{"formula": "Hf3Pb", "sg": "R3m, no. 160", "xc": "DFT-r2SCAN", "modulus of elasticity in shear [GPa]": 38, "E [GPa]": 102}
{"formula": "thallous tetrafluoroborate (TlBF4)", "sg": "F-43m, no. 216", "xc": "DFT-HSE06", "net magnetic moment μ [Bohr magnetons per atom]": 0.00}
{"formula": "Li2CaCoO4", "sg": "I-42m, no. 121", "xc": "DFT-r2SCAN", "formation enthalpy [eV atom⁻¹]": -2.02}
{"formula": "UNpReB6", "sg": "Pbam, no. 55", "xc": "DFT-r2SCAN", "maximum local moment m_max [Bohr magnetons]": 3.07, "saturation magnetization [T]": 0.00, "magnitude of the spin polarization at the Fermi level [%]": 0.0, "energy gain of the FM state over the most stable alternative spin configuration [meV per magnetic atom]": -33}
{"formula": "BeCl2", "sg": "P-3m1", "xc": "vdW-DF3-opt2", "calculated isolated monolayer bandgap [eV]": 5.85}
{"formula": "RbMgMnSb2", "sg": "I-4m2, no. 119", "case": "double counting: fixed, kelvin: 600", "xc": "PBEsol+DMFT at 600 K with a fixed double counting, paramagnetic", "energy gap from paramagnetic DMFT [eV]": 0.0, "max. long-lived local moment mz (DMFT, PM phase) [Bohr magnetons]": 3.9, "largest unscreened (instantaneous) local moment along one axis within DMFT [Bohr magnetons]": 4.02}
{"formula": "Cs2TlBiBr6", "sg": "Fm-3m, no. 225", "xc": "r²SCAN with spin-orbit coupling", "E_inv (r2SCAN, negative for inverted bands) [eV]": 0.45}
{"formula": "chalcopyrite LiInTe2", "sg": "I-42d", "xc": "DFT-PBE", "theoretical density [g/cm³]": 4.59, "E_hull (compound itself excluded from the hull) [meV/atom]": -47, "cohesive energy [eV atom⁻¹]": 2.82, "expt.": "density 4.87 g/cm³ (tetragonal)"}
{"formula": "Zn2SiS4", "sg": "Pmc2_1, no. 26", "xc": "r²SCANh", "calculated band-gap energy [eV]": 4.24}
{"formula": "BaPbP2Se6", "sg": "P-1", "xc": "DFT-HSE06", "calculated band-gap energy [eV]": 2.71}
{"formula": "InMo3Se3", "sg": "P6_3/m, no. 176", "xc": "DFT-r2SCAN", "net magnetic moment μ [Bohr magnetons per atom]": 0.00}
{"formula": "CaHg2", "sg": "I4/mmm, no. 139", "xc": "DFT-r2SCAN", "theoretical density [g/cm³]": 9.78, "E_hull (compound itself excluded from the hull) [meV/atom]": 27, "cohesive energy [eV atom⁻¹]": 1.50, "Fermi-level density of states [per eV per atom]": 0.30}
{"formula": "Co5Mn2O8", "sg": "Immm, no. 71", "xc": "r²SCAN+U", "mean atomic volume [Å³/atom]": 10.3}
{"formula": "Cs3BiTe4", "sg": "Cmc2_1, no. 36", "xc": "DFT-PBE", "formation enthalpy [eV atom⁻¹]": -0.64}
{"formula": "LaIr2B2", "sg": "Fddd, no. 70", "xc": "DFT-PBE", "net magnetic moment μ [Bohr magnetons per atom]": 0.00}
{"formula": "KCu2NbSe4", "sg": "Ama2, no. 40", "xc": "DFT-PBE", "net magnetic moment μ [Bohr magnetons per atom]": 0.00}
{"formula": "ZnSnBr4", "sg": "P-42_1c, no. 114", "xc": "r²SCAN+rVV10", "net magnetic moment μ [Bohr magnetons per atom]": 0.00}
{"formula": "CrO2F2", "sg": "Fdd2", "xc": "DFT-HSE06", "calculated smallest direct gap [eV]": 4.37}
{"formula": "BaCaMo2O8", "sg": "P-3m1, no. 164", "xc": "the Bethe-Salpeter equation (on r²SCAN's bands)", "BSE binding energy of the lowest singlet exciton [eV]": 2.643, "energy offset ΔE of the lowest optically bright exciton from the lowest singlet state [meV]": 258, "first bright exciton's total oscillator strength [per nm³]": 0.45, "oscillator strength of the first bright exciton along its strongest polarization direction [per nm³]": 0.7, "ΔEST [meV]": 504.5}
{"formula": "LiIn2AlS5", "sg": "P2_1, no. 4", "xc": "DFT-PBE", "net magnetic moment μ [Bohr magnetons per atom]": 0.00}
{"formula": "LaTh2C2", "sg": "P-3m1, no. 164", "xc": "r²SCAN+rVV10", "net magnetic moment μ [Bohr magnetons per atom]": 0.15}
{"formula": "FeSi-type chromium monogermanide", "xc": "DFT-PBE", "mean atomic volume [Å³/atom]": 13.7}
{"formula": "Cs2PtAs2", "sg": "Cmcm, no. 63", "xc": "r²SCAN+rVV10", "mean atomic volume [Å³/atom]": 33.1}
{"formula": "CrZrOF5", "sg": "P1", "xc": "r²SCAN+U", "maximum local moment m_max [Bohr magnetons]": 2.33, "saturation magnetization [T]": 0.00, "energy gain of the FM state over the most stable alternative spin configuration [meV per magnetic atom]": -3}